compound  space group  system  theory  result
AuGaZr  P$\bar{6}$m2, No. 187  -  r²SCAN  magnetic moment per atom 0.00 μB per atom
X1-Tb2SiO5  -  -  r²SCAN  shear modulus G 62 GPa; Young's modulus (Y) 164 GPa
(010) orthorhombic SiCH4Br surface  Pbca  -  r²SCAN  surface formation energy 0.04 J m⁻²
Y4GeTe3  Cmmm  (201) surface  r²SCAN  r²SCAN adsorption energy E$_{ads}$ of molecularly adsorbed NH$_{3}$ -1.03 eV
AlBaCaClO$_{3}$  P4/nmm, No. 129  -  HSE06  theoretical E$_{g}$^dir 5.10 eV
B$_{2}$FeO$_{4}$  Pbcn, No. 60  -  HSE06  theoretical E$_{g}$^dir 3.70 eV
CdBe15Te8S8  C2  -  r2SCANh  atomic volume 18.8 Å3/atom
Bi11AsF36  C2  -  r2SCAN0  density ρ 8.20 g/cm³; energy relative to the most stable decomposition products 43 meV atom⁻¹